First-principles data

[r²SCAN] langasite-type La3Ga5ZrO14, at a temperature of 300 K: κph = 1.4 W m⁻¹ K⁻¹, kL (no isotope scattering) = 1.4 W m⁻¹ K⁻¹, κ_lat (grain size 100 nm) = 1.3 W m⁻¹ K⁻¹, lattice thermal diffusivity αL = 0.59 mm²/s, ρc_v = 2.40 MJ/(m³ K), heat-capacity-weighted relative anharmonic linewidth (% of phonon frequency) = 3.7
[r²SCAN] Lu2O3 (R-3c, rhombohedral), at a temperature of 600 K: lattice thermal conductivity κL in the a direction = 7.1 W m⁻¹ K⁻¹, LTC along the b-axis = 7.1 W m⁻¹ K⁻¹, κ_lat (c axis) = 6.7 W m⁻¹ K⁻¹
[r2SCAN+U] KNiAsO4 (R-3, rhombohedral), at a temperature of 300 K: κph = 4.9 W m⁻¹ K⁻¹, kL (no isotope scattering) = 4.9 W m⁻¹ K⁻¹, κ_lat (grain size 100 nm) = 3.0 W m⁻¹ K⁻¹, lattice thermal diffusivity αL = 2.3 mm²/s, ρc_v = 2.15 MJ/(m³ K), heat-capacity-weighted relative anharmonic linewidth (% of phonon frequency) = 1.9
[r²SCAN] BaPtRuO6 (P312, trigonal), at a temperature of 600 K (remark: metallic, and in good metals electrons carry most of the heat; the lattice part leaves out scattering by electrons, so may be too high): lattice thermal conductivity κL in the a direction = 3.1 W m⁻¹ K⁻¹, LTC along the b-axis = 3.1 W m⁻¹ K⁻¹, κ_lat (c axis) = 1.3 W m⁻¹ K⁻¹
[r²SCAN] SrAl2Sb2O7 (R32, rhombohedral), at a temperature of 300 K: lattice thermal conductivity κL in the a direction = 4.4 W m⁻¹ K⁻¹, LTC along the b-axis = 4.4 W m⁻¹ K⁻¹, κ_lat (c axis) = 3.0 W m⁻¹ K⁻¹
[r²SCAN] Yb2Ru2O7 pyrochlore, at a temperature of 600 K: κph = 2.4 W m⁻¹ K⁻¹, kL (no isotope scattering) = 2.4 W m⁻¹ K⁻¹, κ_lat (grain size 100 nm) = 1.8 W m⁻¹ K⁻¹, lattice thermal diffusivity αL = 0.72 mm²/s, ρc_v = 3.32 MJ/(m³ K), heat-capacity-weighted relative anharmonic linewidth (% of phonon frequency) = 6.0
[r2SCAN+rVV10] CsSmCdSe3 (Cmcm, orthorhombic), at a temperature of 300 K: κph = 1.2 W m⁻¹ K⁻¹, kL (no isotope scattering) = 1.2 W m⁻¹ K⁻¹, κ_lat (grain size 100 nm) = 1.0 W m⁻¹ K⁻¹, lattice thermal diffusivity αL = 0.96 mm²/s, ρc_v = 1.27 MJ/(m³ K), heat-capacity-weighted relative anharmonic linewidth (% of phonon frequency) = 2.0
[r²SCAN] rhombohedral ErOF, at a temperature of 300 K: lattice thermal conductivity κL in the a direction = 7.2 W m⁻¹ K⁻¹, LTC along the b-axis = 7.2 W m⁻¹ K⁻¹, κ_lat (c axis) = 5.0 W m⁻¹ K⁻¹